orthorhombic Ce$_{2}$AsO$_{2}$ in Pnma | r²SCAN | crystallographic density D$_{x}$: 6.95 g/cm^3 | ΔE vs. competing phases: 52 meV atom⁻¹ | cohesive energy E$_{c}$: 6.22 eV atom⁻¹ | D(E$_{F}$): 1.39 per eV per atom